Calculated properties

MgGe(BO3)2 (space group R-3), neutral O vacancy | r²SCAN with the RPA's correction | oxygen vacancy energy E_vac with the random-phase approximation (RPA) correction: 6.12 eV
calcite-type AlBO3, neutral oxygen-site vacancy | r²SCAN with the RPA's correction | oxygen vacancy energy E_vac with the random-phase approximation (RPA) correction: 7.23 eV
Au2O3 (space group Fdd2), neutral oxygen-site vacancy | r²SCAN with the RPA's correction | oxygen vacancy energy E_vac with the random-phase approximation (RPA) correction: 0.96 eV
MgCdO2 (space group R-3m), neutral oxygen-site vacancy | r²SCAN with the RPA's correction | oxygen vacancy energy E_vac with the random-phase approximation (RPA) correction: 4.51 eV